Simulation summary

We ran ωB97M-V/SMD//B3LYP-D4 on Si–O bond cleavage in the tin silicate cluster model SiF3–OSn(OH)3 by F⁻ in aqueous solution (associative pathway, 3 additional explicit waters, etchant concentration 1 mol/L) (remark: this method missed its lab check; the metal has fewer neighbors than in many solids, so may react far more easily than its film; the metal may hold too few waters; forms with a further bridge, which can be much lower, were left out) and found that its Gibbs free energy barrier at 25 °C (largest rise from the reactants or any preceding minimum) is 30.4 kJ/mol and its lg(k/s⁻¹) per bond from Eyring theory at 25 °C and c(etchant) = 1 mol/L is 7.5.

When hydrolytic scission of the Si–C bond of Si(OSiH3)2(OH)–CH3, a molecular model of low-k organosilicate glass, promoted by ethylenediamine (EDA) in water (associative pathway, 3 additional explicit waters, etchant concentration 1 mol/L) is calculated with ωB97M-V/SMD//B3LYP-D4 (remark: this method missed its lab check), the Gibbs free energy barrier at 25 °C (largest rise from the reactants or any preceding minimum) is 153.0 kJ/mol, the lg(k/s⁻¹) per bond from Eyring theory at 25 °C and c(etchant) = 1 mol/L is -14.0 and the log k2 (Eyring, per bond, k2 in M⁻¹ s⁻¹, 25 °C, infinite dilution) is -14.0.

When the aqueous cleavage of the Ga-O bond of Ga(OH)2(H2O)-OSn(OH)3 (a cluster model of an oxide of In, Ga, Zn or Sn, such as IGZO or ITO) by HF with H3O⁺ (3 extra explicit H2O, [preassociated etchant] = 1 M, via initial coordination of the entering group to the metal) is calculated with PBE0-D3(BJ)/SMD//B3LYP-D4 (remark: this method missed its lab check; the metal has fewer neighbors than in many solids, so may react far more easily than its film; the metal may hold too few waters; ωB97M-V's barriers on metals are below measured ones; forms with a further bridge, which can be much lower, were left out), the Gibbs free energy barrier at 25 °C (largest rise from the reactants or any preceding minimum) is 45.7 kJ/mol and the common logarithm of the transition-state theory (TST) rate per bond per second with 1 molar pre-associated etchant at 25 °C is 4.8.

When the aqueous scission of the silicon–nitrogen bond in Si(OH)3-N(CH3)SiH3 (a molecular model for SiCN) by HF in the presence of H3O⁺ (3 extra explicit H2O, [preassociated etchant] = 1 M, associative mechanism) is calculated with r²SCAN-D4/SMD//B3LYP-D4 (remark: this method missed its lab check; ωB97M-V's Si-N barriers are far below those from measured etch rates), the Gibbs free energy barrier at 25 °C (largest rise from the reactants or any preceding minimum) is 21.2 kJ/mol and the common logarithm of the transition-state theory (TST) rate per bond per second with 1 molar pre-associated etchant at 25 °C is 9.1.

We ran ωB97M-V/C-PCM//B3LYP-D4 on the aqueous cleavage of the Si-H bond of Si-H on the dimer of a nine-atom cage cut from Si(100) and capped with H (a cluster model of silicon) by acid hydrolysis with H3O⁺ (adduct-free direct pathway, 1 M etchant, 3 added explicit waters) (remark: this method missed its lab check; probably too high, as the hydronium must stay beside the bond) and found that its Gibbs free energy barrier at 25 °C (largest rise from the reactants or any preceding minimum) is 185.1 kJ/mol and its lg(k/s⁻¹) per bond from Eyring theory at 25 °C and c(etchant) = 1 mol/L is -19.6.

When the aqueous-phase H2O2 oxidation of the SiH(SiH3)2-SiH3 cluster model of Si at its Si-Si bond (alternative to the lowest reaction path found, via single-step oxidation, 6 extra explicit waters, c(etchant) = 1 mol/L) is calculated with r²SCAN-D4/SMD//B3LYP-D4 (remark: this method missed its lab check), the Gibbs free energy barrier at 25 °C (largest rise from the reactants or any preceding minimum) is 75.7 kJ/mol.

When Br2 oxidation of the Ge–Ge linkage of GeH2(GeH3)-GeH3 (a molecular model of germanium) in water (3 extra explicit waters, c(etchant) = 1 mol/L, oxidation in one step) is calculated with PBE0-D3(BJ)/SMD//B3LYP-D4 (remark: this method missed its lab check; ωB97M-V's barriers for Ge and SiGe are far above those from measured etch rates), the Gibbs free energy barrier at 25 °C (largest rise from the reactants or any preceding minimum) is 69.9 kJ/mol and the lg(k/s⁻¹) per bond from Eyring theory at 25 °C and c(etchant) = 1 mol/L is 0.6.

When the aqueous cleavage of the Si-N bond of Si(NH2)2(OH)-NHSiH3 (a cluster model of silicon nitride) by acid hydrolysis with H3O⁺ (2 further explicit waters, etchant at 1 mol/L, associative path) is calculated with PBE0-D3(BJ)/SMD//B3LYP-D4 (remark: this method missed its lab check; probably overstates the barrier, as another protonated group would leave first; ωB97M-V's Si-N barriers are far below those from measured etch rates), the Gibbs free energy barrier at 25 °C (largest rise from the reactants or any preceding minimum) is 55.5 kJ/mol and the lg(k/s⁻¹) per bond from Eyring theory at 25 °C and c(etchant) = 1 mol/L is 3.1.